Simulation summary

According to HSE06 (partly with r2SCAN force constants) + T-matrix and Boltzmann transport, a Sr_Si center in 4H-CSi (4H polytype, quasicubic silicon site, -2 charge state, defect density 1 × 10²⁰ cm⁻³, without phonon-electron scattering, orientational average) (remark: the same calculation in r2SCAN missed its lab check on dopants that give free carriers; the defect's scattering is probably a little low; may not be converged in the phonon mesh; from a small supercell, whose images affect the defect strongly) has a κL reduction at room temperature of 69 % and a defect-induced thermal resistivity at room temperature of 4.7 m K/kW.